{"compound": "YLaAl2Si2", "space_group": "P-3m1", "method": "PET-OMAD-S (machine-learned potential)", "C44 [GPa]": 61.61, "Poisson's ratio νH in the Hill approximation": 0.236, "aggregate compressional wave velocity VP [km s⁻¹]": 5.729, "vt (polycrystal) [km s⁻¹]": 3.366, "Debye temperature from elastic constants [K]": 402.6}
{"compound": "HfAu2Zn", "space_group": "P4/mmm, no. 123", "method": "MACE-MPA-0 (machine-learned potential)", "C44 [GPa]": 58.72, "Poisson's ratio νH in the Hill approximation": 0.362}
{"compound": "aluminum niobate", "space_group": "I41md, no. 109", "method": "PET-MAD-S 1.6 (machine-learned potential)", "C44 [GPa]": 116.5, "Poisson's ratio νH in the Hill approximation": 0.281, "aggregate compressional wave velocity VP [km s⁻¹]": 8.699, "vt (polycrystal) [km s⁻¹]": 4.800, "Debye temperature from elastic constants [K]": 731.4}
{"compound": "In5GaSb6", "space_group": "P-4m2", "method": "PET-MAD-S 1.6 (machine-learned potential)", "C44 [GPa]": 30.39, "Poisson's ratio νH in the Hill approximation": 0.279, "empirically estimated Vickers hardness [GPa]": 3.442, "aggregate compressional wave velocity VP [km s⁻¹]": 3.643, "vt (polycrystal) [km s⁻¹]": 2.017, "Debye temperature from elastic constants [K]": 206.6}
{"compound": "Mg2HgZn3Te6", "space_group": "P3m1, no. 156", "method": "PET-OMat-S (machine-learned potential)", "C44 [GPa]": 13.23, "Poisson's ratio νH in the Hill approximation": 0.318, "aggregate compressional wave velocity VP [km s⁻¹]": 3.333, "vt (polycrystal) [km s⁻¹]": 1.721, "Debye temperature from elastic constants [K]": 179.9}
{"compound": "Al3BN2P2", "space_group": "P-4m2", "method": "PET-OMat-S+D3(BJ) (machine-learned potential)", "C44 [GPa]": 112.9, "Poisson's ratio νH in the Hill approximation": 0.262, "empirically estimated Vickers hardness [GPa]": 12.33, "aggregate compressional wave velocity VP [km s⁻¹]": 9.237, "vt (polycrystal) [km s⁻¹]": 5.248, "Debye temperature from elastic constants [K]": 744.1}
{"compound": "PtCuIn4", "space_group": "I422, no. 97", "method": "DFT (PBEsol)", "C44 [GPa]": 17.54, "intraband plasma frequency ωp (isotropic average) [eV]": 6.873, "unscreened plasma energy in the basal plane [eV]": 7.014, "c-axis Drude plasma frequency [eV]": 6.581, "mean ρ0 × λ over crystal directions [10⁻¹⁶ Ω m²]": 10.30, "in-plane ρ0 × λ (⊥ c) [10⁻¹⁶ Ω m²]": 10.26}
{"compound": "Ca4P2O", "space_group": "I4/mmm", "method": "PET-OMAD-S (machine-learned potential)", "C44 [GPa]": 41.12, "Poisson's ratio νH in the Hill approximation": 0.210, "aggregate compressional wave velocity VP [km s⁻¹]": 6.824, "vt (polycrystal) [km s⁻¹]": 4.132, "Debye temperature from elastic constants [K]": 492.3}
{"compound": "Nb2WVC4", "space_group": "P3m1, no. 156", "method": "PET-OMat-S (machine-learned potential)", "C44 [GPa]": 93.82, "Poisson's ratio νH in the Hill approximation": 0.298, "aggregate compressional wave velocity VP [km s⁻¹]": 7.335, "vt (polycrystal) [km s⁻¹]": 3.931, "Debye temperature from elastic constants [K]": 591.0}
{"compound": "MgTi2Au3", "space_group": "P4/mmm, no. 123", "method": "EAM (force field)", "remark": "doubtful: it relaxed to a cell whose proportions differ from the given one's by over 8%", "C44 [GPa]": 37.37, "Poisson's ratio νH in the Hill approximation": 0.386, "aggregate compressional wave velocity VP [km s⁻¹]": 3.498, "vt (polycrystal) [km s⁻¹]": 1.509, "Debye temperature from elastic constants [K]": 192.7}
{"compound": "AlZr4InC2", "space_group": "P-6m2, no. 187", "method": "PET-MAD-S 1.6 (machine-learned potential)", "C44 [GPa]": 75.14, "Poisson's ratio νH in the Hill approximation": 0.202, "aggregate compressional wave velocity VP [km s⁻¹]": 5.978, "vt (polycrystal) [km s⁻¹]": 3.654, "Debye temperature from elastic constants [K]": 459.1}
{"compound": "hexagonal lithium phosphide", "method": "PET-OMAD-S (machine-learned potential)", "C44 [GPa]": 23.70, "Poisson's ratio νH in the Hill approximation": 0.166, "aggregate compressional wave velocity VP [km s⁻¹]": 7.542, "vt (polycrystal) [km s⁻¹]": 4.772, "Debye temperature from elastic constants [K]": 643.5}
{"compound": "Au3AgCu2", "space_group": "P4/mmm, no. 123", "method": "EAM (force field)", "C44 [GPa]": 57.05, "Poisson's ratio νH in the Hill approximation": 0.373, "aggregate compressional wave velocity VP [km s⁻¹]": 3.459, "vt (polycrystal) [km s⁻¹]": 1.556, "Debye temperature from elastic constants [K]": 210.8}
{"compound": "PdNi2Ge4", "space_group": "R-3m, no. 166", "method": "MACE-MPA-0 (machine-learned potential)", "C44 [GPa]": 53.38, "Poisson's ratio νH in the Hill approximation": 0.345, "aggregate compressional wave velocity VP [km s⁻¹]": 4.659, "vt (polycrystal) [km s⁻¹]": 2.267, "Debye temperature from elastic constants [K]": 302.9}
{"compound": "RhIn2", "space_group": "Fm-3m, no. 225", "method": "DFT (PBEsol)", "C44 [GPa]": 31.74, "Poisson's ratio νH in the Hill approximation": 0.367, "aggregate compressional wave velocity VP [km s⁻¹]": 4.114, "vt (polycrystal) [km s⁻¹]": 1.884, "Debye temperature from elastic constants [K]": 230.2}
{"compound": "RuCu4Al5", "space_group": "P4/mmm, no. 123", "method": "MACE-MPA-0 (machine-learned potential)", "C44 [GPa]": 75.97, "Poisson's ratio νH in the Hill approximation": 0.324, "aggregate compressional wave velocity VP [km s⁻¹]": 5.827, "vt (polycrystal) [km s⁻¹]": 2.972, "Debye temperature from elastic constants [K]": 418.7}
{"compound": "ordered In0.8Ga0.2P", "space_group": "R3m, no. 160", "method": "GFN1-xTB (tight binding)", "C44 [GPa]": 24.82, "Poisson's ratio νH in the Hill approximation": 0.324, "empirically estimated Vickers hardness [GPa]": 4.179, "aggregate compressional wave velocity VP [km s⁻¹]": 4.888, "vt (polycrystal) [km s⁻¹]": 2.497, "Debye temperature from elastic constants [K]": 282.6}
{"compound": "LaRuAs2", "space_group": "R-3m, no. 166", "method": "PET-MAD-S 1.6 (machine-learned potential)", "C44 [GPa]": 52.14, "Poisson's ratio νH in the Hill approximation": 0.324, "aggregate compressional wave velocity VP [km s⁻¹]": 4.123, "vt (polycrystal) [km s⁻¹]": 2.102, "Debye temperature from elastic constants [K]": 256.8}
{"compound": "ordered Hf0.5Ti0.5Li", "space_group": "P4mm, no. 99", "method": "MACE-MPA-0 (machine-learned potential)", "C44 [GPa]": 16.02, "Poisson's ratio νH in the Hill approximation": 0.293, "aggregate compressional wave velocity VP [km s⁻¹]": 3.535, "vt (polycrystal) [km s⁻¹]": 1.913, "Debye temperature from elastic constants [K]": 235.8}
{"compound": "CaZnGa2", "space_group": "R-3m, no. 166", "method": "PET-OMAD-S (machine-learned potential)", "C44 [GPa]": 30.45, "Poisson's ratio νH in the Hill approximation": 0.249, "aggregate compressional wave velocity VP [km s⁻¹]": 4.191, "vt (polycrystal) [km s⁻¹]": 2.422, "Debye temperature from elastic constants [K]": 293.1}
{"compound": "MgAl2GeN4", "space_group": "I-4, no. 82", "method": "PET-MAD-S 1.6 (machine-learned potential)", "C44 [GPa]": 167.5, "Poisson's ratio νH in the Hill approximation": 0.239, "aggregate compressional wave velocity VP [km s⁻¹]": 9.352, "vt (polycrystal) [km s⁻¹]": 5.476, "Debye temperature from elastic constants [K]": 811.9}
{"compound": "ordered Sn0.2Si0.3Ge0.5", "space_group": "R3m, no. 160", "method": "PET-OMAD-S (machine-learned potential)", "C44 [GPa]": 26.06, "Poisson's ratio νH in the Hill approximation": 0.288, "empirically estimated Vickers hardness [GPa]": 4.598, "aggregate compressional wave velocity VP [km s⁻¹]": 4.646, "vt (polycrystal) [km s⁻¹]": 2.534, "Debye temperature from elastic constants [K]": 291.8}
{"compound": "Ca2AuAs", "space_group": "R3m, no. 160", "method": "DFT (PBEsol)", "C44 [GPa]": 17.72, "Poisson's ratio νH in the Hill approximation": 0.314, "aggregate compressional wave velocity VP [km s⁻¹]": 3.393, "vt (polycrystal) [km s⁻¹]": 1.767, "Debye temperature from elastic constants [K]": 196.1}
{"compound": "Li2PdSb", "space_group": "F-43m, no. 216", "method": "DFT (PBEsol)", "C44 [GPa]": 59.04, "Poisson's ratio νH in the Hill approximation": 0.318}